Crystal	System	Functional	Remark	Quadrupole coupling C_Q of ⁶⁷Zn [MHz]	Field-gradient asymmetry η
a-InGaZnO₄ (cooling rate 270 K/ps)	Zn atom (bonded to 4 O; 3.80 Å from the defect) at an O vacancy holding one H (charge -1; as H on metal; the missing O was bonded to 2 In and 1 Ga; nearest metals Zn at 1.7 Å, In at 2.0 Å, In at 2.5 Å, Zn at 3.0 Å and Ga at 3.5 Å)	DFT (r2SCAN)	such values missed their lab check; a learned potential made the glass; it may ionize in a larger cell; metals trap two of the electrons, and in HSE06 such forms are almost never as stable as charge +1	-12.9	0.57